Simulation summary

r2SCAN run on a-GaZnO (Ga:Zn = 2:1), Ga atom (bonded to 4 O and 1 H; to 4 O without the defect; 1.82 Å from the defect) at an O vacancy with one H 2.3 Å away (charge -1; as H on metal; the missing O was bonded to 2 Ga and 1 Zn; the metals nearest to the vacant site are Zn at 1.2 Å, Ga at 1.7 Å, Ga at 2.5 Å, Ga at 3.0 Å and Ga at 3.1 Å) (remark: not checked against measurements; a learned potential made the glass; metals trap two of the electrons; without the cell's charged background, about 0.2 eV higher per unit of positive charge; with the core hole its sign may differ) finished: Ga 1s BE shift (initial state only) vs. mean Ga BE of the defect-free film = -0.18 eV, initial-state contribution to the Ga 1s binding energy shift, referenced to the same atom with no defect present = -0.09 eV